Computed values

UPdIn (P-62m, no. 189) | r2SCAN | minimum Pd–In interatomic distance: 2.78 angstrom | minimum U–Pd interatomic distance: 3.06 angstrom
Nb5P4 (I4/m, no. 87) | r2SCAN | minimum Nb–P interatomic distance: 2.55 angstrom
Fe5Si3 (Pbam) | r2SCAN | minimum Fe–Si interatomic distance: 2.35 angstrom | shortest Fe–Fe bond length: 2.44 angstrom
YZn2Ga2 (I4/mmm, no. 139) | r2SCAN | shortest Zn–Zn bond length: 2.36 angstrom | minimum Zn–Ga interatomic distance: 2.54 angstrom | minimum Y–Zn interatomic distance: 3.12 angstrom
La4GdSe5 (R-3m, no. 166) | r²SCAN+rVV10 | minimum Gd–Se interatomic distance: 2.92 angstrom | minimum La–Se interatomic distance: 3.03 angstrom
NaGeSe2 (P2/m, no. 10) | r²SCAN+rVV10 | minimum Ge–Se interatomic distance: 2.29 angstrom | minimum Na–Se interatomic distance: 2.92 angstrom
BaPd6Si4 (P-6m2, no. 187) | r2SCAN | minimum Pd–Si interatomic distance: 2.45 angstrom | minimum Ba–Pd interatomic distance: 3.23 angstrom
Ce3ON2 (Immm, no. 71) | r2SCAN | minimum Ce–N interatomic distance: 2.50 angstrom | minimum Ce–O interatomic distance: 2.53 angstrom
Y3Mg3CuAuZn (P-6, no. 174) | r2SCAN | minimum Mg–Cu interatomic distance: 2.72 angstrom | minimum Mg–Zn interatomic distance: 2.93 angstrom | minimum Mg–Au interatomic distance: 2.95 angstrom | minimum Y–Au interatomic distance: 3.03 angstrom
MgIn2IrO6 (R3, no. 146) | r2SCAN | minimum Ir–O interatomic distance: 2.02 angstrom | minimum Mg–O interatomic distance: 2.04 angstrom | minimum In–O interatomic distance: 2.12 angstrom
ScV4Si3 (Amm2, no. 38) | r2SCAN | shortest V–V bond length: 2.45 angstrom | minimum V–Si interatomic distance: 2.48 angstrom | minimum Sc–Si interatomic distance: 2.58 angstrom
Ni3Mn3Te2O16 (Cm, no. 8) | r²SCAN+U | minimum Mn–O interatomic distance: 1.85 angstrom | minimum Ni–O interatomic distance: 1.86 angstrom | minimum Te–O interatomic distance: 1.89 angstrom
YAg8Al4 (I4/mmm, no. 139) | r2SCAN | minimum Ag–Al interatomic distance: 2.68 angstrom | shortest Al–Al bond length: 2.68 angstrom | minimum Y–Ag interatomic distance: 3.17 angstrom
Sr2AgIn4Ga3 (P-4m2, no. 115) | r2SCAN | minimum In–Ga interatomic distance: 2.66 angstrom | minimum Ag–In interatomic distance: 2.77 angstrom | minimum Sr–Ga interatomic distance: 3.52 angstrom
RbKSi2O5 (P21/c, no. 14) | r2SCAN | minimum Si–O interatomic distance: 1.57 angstrom | minimum K–O interatomic distance: 2.59 angstrom | minimum Rb–O interatomic distance: 2.91 angstrom
Ti2TaV2B6 (Cmmm) | r2SCAN | shortest B–B bond length: 1.78 angstrom | minimum V–B interatomic distance: 2.29 angstrom | minimum Ti–B interatomic distance: 2.30 angstrom | minimum Ta–B interatomic distance: 2.38 angstrom
Mg2Tl (P-62m, no. 189) | r2SCAN | minimum Mg–Tl interatomic distance: 2.93 angstrom
ScPd2Si2 (I4/mmm, no. 139) | r2SCAN | shortest Si–Si bond length: 2.26 angstrom | minimum Pd–Si interatomic distance: 2.43 angstrom | minimum Sc–Si interatomic distance: 3.04 angstrom
RbAlBr6 (P1) | r²SCAN+rVV10 | minimum Al–Br interatomic distance: 2.30 angstrom | shortest Br–Br bond length: 2.39 angstrom | minimum Rb–Br interatomic distance: 3.50 angstrom
C2H10Br2N4OS2 (P2/c, no. 13) | r²SCAN+rVV10 | minimum H–O interatomic distance: 0.98 angstrom | minimum H–N interatomic distance: 1.02 angstrom | minimum C–N interatomic distance: 1.31 angstrom | minimum C–S interatomic distance: 1.78 angstrom | minimum H–Br interatomic distance: 2.27 angstrom
MgInGaSe4 (I-4) | r²SCAN+rVV10 | minimum Ga–Se interatomic distance: 2.42 angstrom | minimum Mg–Se interatomic distance: 2.58 angstrom | minimum In–Se interatomic distance: 2.60 angstrom
C14H18Cl2N2Pd (P-1) | r²SCAN+rVV10 | minimum H–C interatomic distance: 1.08 angstrom | minimum N–C interatomic distance: 1.34 angstrom | minimum N–Pd interatomic distance: 2.02 angstrom | minimum Pd–Cl interatomic distance: 2.32 angstrom
C32H24Cl2Cu2N4O6 (P-1) | r²SCAN+rVV10 | minimum H–Cl interatomic distance: 2.05 angstrom
Tl3Mg2CdF9 (P-3m1, no. 164) | r2SCAN | minimum Mg–F interatomic distance: 2.00 angstrom | minimum Cd–F interatomic distance: 2.23 angstrom | minimum Tl–F interatomic distance: 2.92 angstrom